- formation of Rh(CO)₂* and Cl* from RhCl(CO)₂* on the Al/Rh-terminated RhAl(110) slab with C₂H₅ preadsorbed at a surface density of 4.0 nm⁻², 1.01 nm² cell: harmonic transition-state theory on optB88-vdW//rev-vdW-DF2 (remark: the same calculation in rev-vdW-DF2 missed its lab check on clean surfaces' barriers; may be too fast, as any rise to the separated fragments isn't counted) log10 of the forward rate constant in s⁻¹ at 200 °C 12.5, log10 of the forward rate constant in s⁻¹ at 300 °C 12.5, log10 of the forward rate constant in s⁻¹ at 400 °C 12.6, log10(reaction probability per collision from the gas) at 300 °C, site blocking by the layer ignored 0.0
- moly disilicide (MoSi₂) (I4/mmm), random distribution of Mo on the Si sublattice, 5.8 per 100 lattice sites, or 9% of the Si sites, begun with parallel moments, atoms at rest, averaged over directions, two spin channels in parallel: PBEsol + Kubo-Greenwood (remark: the true value may be far higher, owing to localization; the host has few or slow carriers, so it may be off severalfold; run without spin, though such a defect may be magnetic; relaxed without spin) residual electrical resistivity 394 uOhm cm, residual electrical resistivity normalized by defect concentration 68 μΩ cm per % of sites